Simulation summary

DFT (r2SCAN) gives tetragonal Sc4Bi2O [I4/mmm, no. 139] an ε_2^inter(3 eV) of 11 and an ε_2^inter(5 eV) of 9.6. DFT (r2SCAN) predicts that monoclinic PtAuZn4 [C2/m, no. 12] has an ε_2^inter(3 eV) of 6.3 and an ε_2^inter(5 eV) of 4.2. DFT (r2SCAN) predicts that tetragonal Y2RuIr3Ga4 [P-4m2, no. 115] has an ε_2^inter(3 eV) of 12 and an ε_2^inter(5 eV) of 7.5. DFT (r2SCAN) gives HfZrGa [Fmmm] an ε_2^inter(0.5 eV) of 66, an ε_2^inter(0.75 eV) of 40, an ε_2^inter(1 eV) of 25, an ε_2^inter(1.25 eV) of 21, an ε_2^inter(1.5 eV) of 16 and an ε_2^inter(2 eV) of 14.